Calculated properties

Compound & Space group & Method & Result \\
\hline
CoO$_7$P$_2$ & P$\bar{1}$, no. 2 & r²SCAN+U & C$_{24}$ 16.5 GPa; C$_{25}$ -8.5 GPa; C$_{26}$ 16.8 GPa; C$_{34}$ -7.0 GPa; C$_{35}$ 7.7 GPa; C$_{36}$ -7.8 GPa \\
Co$_2$Pt$_2$Zr$_7$ & Imm2, no. 44 & DFT-r2SCAN & C$_{11}$ 174 GPa; C$_{12}$ 101 GPa; C$_{13}$ 102 GPa; C$_{22}$ 172 GPa; C$_{23}$ 127 GPa; C$_{33}$ 160 GPa \\
CS$_2$Y$_3$ & Immm, no. 71 & DFT-r2SCAN & C$_{44}$ 60.8 GPa; C$_{55}$ 95.0 GPa; C$_{66}$ 62.3 GPa \\
cubic copper diselenide & - & DFT-r2SCAN & C$_{11}$ 100 GPa; C$_{12}$ 58.5 GPa; C$_{44}$ 36.3 GPa \\
rock-salt thorium mononitride & Fm$\bar{3}$m, no. 225 & DFT-r2SCAN & C$_{11}$ 340 GPa; C$_{12}$ 110 GPa; C$_{44}$ 78.4 GPa \\
In$_4$Ni$_3$ & C2/m, no. 12 & DFT-r2SCAN & C$_{46}$ 14.4 GPa \\
potassium pentasulfide & P2$_1$2$_1$2$_1$, no. 19 & r²SCAN+rVV10 & C$_{11}$ 29.6 GPa; C$_{12}$ 11.5 GPa; C$_{13}$ 11.0 GPa; C$_{22}$ 38.9 GPa; C$_{23}$ 11.8 GPa; C$_{33}$ 27.8 GPa \\
C4H6Ag2Mo4N6O13 & P-1 & r²SCAN+rVV10 & C$_{24}$ -7.1 GPa; C$_{25}$ 12.2 GPa; C$_{26}$ -20.8 GPa; C$_{34}$ -2.5 GPa; C$_{35}$ 22.8 GPa; C$_{36}$ -9.5 GPa \\
CaMoN$_2$O & P1, no. 1 & DFT-r2SCAN & C$_{24}$ 42.0 GPa; C$_{25}$ -7.2 GPa; C$_{26}$ -9.9 GPa; C$_{34}$ 19.0 GPa; C$_{35}$ -22.4 GPa; C$_{36}$ -6.7 GPa \\
Mg$_4$Y$_5$Zn & P4/mmm, no. 123 & DFT-r2SCAN & C$_{11}$ 69.3 GPa; C$_{12}$ 33.8 GPa; C$_{13}$ 39.7 GPa; C$_{33}$ 60.7 GPa; C$_{44}$ 48.2 GPa; C$_{66}$ 41.3 GPa \\
Zr3S & I-4 & DFT-r2SCAN & C$_{11}$ 193 GPa; C$_{12}$ 86.8 GPa; C$_{13}$ 75.7 GPa; C$_{33}$ 225 GPa; C$_{44}$ 50.0 GPa; C$_{66}$ 67.0 GPa \\
lithium cyanide & Pnma, no. 62 & DFT-r2SCAN & C$_{44}$ 3.1 GPa; C$_{55}$ 17.4 GPa; C$_{66}$ 2.3 GPa \\